{"formula": "Rb2PdTe2", "sg": "Immm, orthorhombic", "xc": "DFT-r2SCAN", "magnetic moment [μ_B/atom]": 0.00}
{"formula": "CsLiCd3O4", "sg": "Pm, monoclinic", "xc": "DFT-r2SCAN", "magnetic moment [μ_B/atom]": 0.00}
{"formula": "FeVSiO5", "sg": "C2/c, monoclinic", "xc": "r2SCAN+U", "mean atomic volume [Å3/atom]": 11.2}
{"formula": "TlCdI3", "sg": "Cc, monoclinic", "xc": "DFT-r2SCAN", "ΔH_f [eV per atom]": -0.69}
{"formula": "Sm3CBi", "sg": "Pm-3m", "xc": "DFT-r2SCAN", "ΔH_f [eV per atom]": -0.63}
{"formula": "TlMnZrF7", "sg": "Cmcm, orthorhombic", "xc": "DFT-PBE", "maximum atomic magnetic moment μ_max [μB]": 4.24, "magnetic polarization J [T]": 0.00, "FM stabilisation energy against the most favourable competing order [meV per magnetic atom]": -1}
{"formula": "NbVF6", "sg": "I4/mmm, tetragonal", "xc": "r2SCAN+U", "mean atomic volume [Å3/atom]": 16.5}
{"formula": "Mg2(BH4)F3", "sg": "R-3, rhombohedral", "xc": "r2SCAN+rVV10", "calculated lowest direct bandgap [eV]": 4.61}